When Ag₂GaAl₄ in R3̄m is calculated with MS-PBEl (remark: doubtful: it includes the strain energy of another functional's geometry), the enthalpy of formation is -0.08 eV per atom.
We ran r2SCAN meta-GGA on a (100) slab of CaCu₂GeS₄ in I4̄2m (thickness t = 8.7 Å) and found that its electron affinity is 3.72 eV.
When VFeGa in I4mm is calculated with r2SCAN+rVV10, the cell volume per atom is 12.1 Å3/atom.
We ran HSE06 hybrid DFT on the (010) surface of MgCd2SSe2 in Immm (11.0 Å film) and found that its mean NN distance is 2.678 Å, its film thickness (nucleus to nucleus) is 8.600 Å and its shortest interatomic distance is 2.488 Å.
When a neutral Sn vacancy (site 2 of 3) in Mg4Pd2Sn5 in P2/m (33-atom cell) is calculated with DFT (PBEsol), the D(E) averaged from about 0.4 eV below to about 0.4 eV above EF is 0.379 states/eV per atom.
When IrNiCuAl in F-43m is calculated with HISS, the calculated bandgap is 0.00 eV.
We ran BEEF-vdW on neutral Pd on the Ca site (10-fold site) in Ca₃Pd₂ in R3̄ (30-atom host supercell) and found that its D(E) averaged from about 0.4 eV below to about 0.4 eV above EF is 0.444 states/eV per atom.
When substitutional Si on the Pd site (site 1 of 2) in D022 NbPd₃ in I4/mmm (16.7% Si-doped) is calculated with HSE06 hybrid DFT, the D(E) averaged from about 0.4 eV below to about 0.4 eV above EF is 0.477 states/eV per atom.
We ran DFT (PBEsol) on CsScGeBr₆ in P312 and found that its cell volume per atom is 38.0 Å3/atom.
We ran HSE06 hybrid DFT on PdFeOTe in P4/nmm and found that its magnetic moment is 1.06 μ_B/atom.
We ran HSE06 hybrid DFT on substitutional Re on the Mn site (site 1 of 3) in MnGa in R3̄m (substituted fraction x = 1/13) (remark: doubtful: it includes the strain energy of another functional's geometry) and found that its ΔE_sub is -0.79 eV.
When bulk CaF2 (fluorite, Fm-3m) is measured, the smallest direct gap is 11.7 eV (single crystal, Γ15-Γ1 interband transition, above exciton peak, reflection spectra). We ran HSE06 hybrid DFT on a (311) slab of cubic calcium fluoride (thickness t = 16.3 Å) and found that its calculated minimum direct band gap is 7.629 eV.
We ran DFT-LDA on YWO₄ in C2/c and found that its D(E) averaged from about 0.4 eV below to about 0.4 eV above EF is 0.475 states/eV per atom.
When HfZr₂PtAu₂Al₃ in Amm2 is calculated with r2SCAN+SOC (remark: doubtful: it includes the strain energy of another functional's geometry), the enthalpy of formation is -0.91 eV per atom.
When a (010) slab of ordered PbS₀.₂Te₀.₈ in C2/m (thickness t = 6.7 Å) is calculated with r2SCAN+rVV10, the ionization potential is 4.48 eV.
When a (010) slab of ordered Mg₀.₂Cd₀.₆Hg₀.₂Te in Cm (thickness t = 9.2 Å) is calculated with r2SCAN meta-GGA, the electron affinity is 3.78 eV.